a 5-layer stack of BN in Ab Ca Bc Ca Ac stacking, sites lettered from the bottom, anions in capitals by rev-vdW-DF2 with spin-orbit coupling (remark: not checked against measurements) → average electrostatic potential at the atoms of layer 2 relative to those of layer 1 (layers numbered from the bottom) -108.1 mV, average electrostatic potential at the atoms of layer 3 relative to those of layer 2 (layers numbered from the bottom) -135.0 mV, average electrostatic potential at the atoms of layer 4 relative to those of layer 3 (layers numbered from the bottom) 132.9 mV, average electrostatic potential at the atoms of layer 5 relative to those of layer 4 (layers numbered from the bottom) -24.2 mV
a 4-layer stack of MoS2 in AbA BcB AbA BcB stacking, sites lettered from the bottom, anions in capitals by rev-vdW-DF2 (remark: not checked against measurements) → average electrostatic potential at the atoms of layer 2 relative to those of layer 1 (layers numbered from the bottom) -51.2 mV, average electrostatic potential at the atoms of layer 3 relative to those of layer 2 (layers numbered from the bottom) 60.2 mV, average electrostatic potential at the atoms of layer 4 relative to those of layer 3 (layers numbered from the bottom) -70.1 mV
a 5-layer stack of WSe2 in AbA BcB CaC BcB CbC stacking, sites lettered from the bottom, anions in capitals by r2SCAN+rVV10 (remark: not checked against measurements) → average electrostatic potential at the atoms of layer 2 relative to those of layer 1 (layers numbered from the bottom) -40.1 mV, electron transfer into layer 2 from the underlying layer 1 1.34 ×10¹² cm⁻², average electrostatic potential at the atoms of layer 3 relative to those of layer 2 (layers numbered from the bottom) -47.1 mV, electron transfer into layer 3 from the underlying layer 2 1.45 ×10¹² cm⁻², average electrostatic potential at the atoms of layer 4 relative to those of layer 3 (layers numbered from the bottom) 46.4 mV, electron transfer into layer 4 from the underlying layer 3 -1.46 ×10¹² cm⁻²
WS2 (3 ML, layer sequence AbA BcB CbC), sites lettered from the bottom, anions in capitals by rev-vdW-DF2 (remark: not checked against measurements) → average electrostatic potential at the atoms of layer 2 relative to those of layer 1 (layers numbered from the bottom) -52.5 mV, average electrostatic potential at the atoms of layer 3 relative to those of layer 2 (layers numbered from the bottom) -8.7 mV
MoSe2 (3 ML, layer sequence AbA BcB CbC), sites lettered from the bottom, anions in capitals by HSE06 on r2SCAN+rVV10 geometries (remark: not checked against measurements) → average electrostatic potential at the atoms of layer 2 relative to those of layer 1 (layers numbered from the bottom) -38.4 mV, average electrostatic potential at the atoms of layer 3 relative to those of layer 2 (layers numbered from the bottom) -8.5 mV